Q: What does PET-OMat-S (machine-learned potential) give for RuIrNi2Si8 [P4/mmm, #123] (remark: without LO-TO splitting)?
A: The highest optical phonon frequency at Γ is 403 cm^-1.

Task: estimate the SOGGA result for KNaZn2As2 [P-3m1, #164] (remark: without LO-TO splitting).
Answer: highest optical phonon frequency at Γ 252 cm^-1

Task: estimate the PBEsol result for NH4At [Imm2] (+2% biaxial strain in the (001) plane, other dimensions held) (remark: without LO-TO splitting).
Answer: highest optical phonon frequency at Γ 3271 cm^-1

Q: What does LDA give for CuHg2GaTe4 [I-42m, #121] (remark: without LO-TO splitting)?
A: The highest optical phonon frequency at Γ is 194 cm^-1.